Simulation summary

At the PBEsol level, Ti3Nb2Ru5 (space group P4/mmm) shows a mean density of states in a window of roughly ±0.2 eV centred on E_F of 0.676 states/eV per atom, an arithmetic mean of the Voigt and Reuss shear moduli of 94.65 GPa, a Hill Young's modulus E_H of 251.4 GPa, an elastic modulus C11 of 382.9 GPa, an elastic modulus C12 of 156.3 GPa and an elastic modulus C13 of 188.3 GPa. According to r²SCAN+SOC, the (110) MgLa2 surface (space group P4/mmm, #123) (10.6 Å thick film) has a mean density of states in a window of roughly ±0.2 eV centred on E_F of 1.298 states/eV per atom.